Computed values

LiAgCu (#156) by DFT-PBEsol → density of states N(E) averaged over approximately EF ± 0.2 eV 0.287 states/eV per atom, mean carrier speed at the Fermi energy 10.25 10⁵ m/s, polycrystalline shear modulus in the Voigt-Reuss-Hill approximation 29.72 GPa, VRH-averaged elastic modulus E 79.24 GPa, elastic constant C11 153.2 GPa, elastic constant C12 70.21 GPa
Pt2CoAl3 (#123), +1.5% uniaxial strain along [110], other dimensions held by AM05 → theoretical E_gap 0.00 eV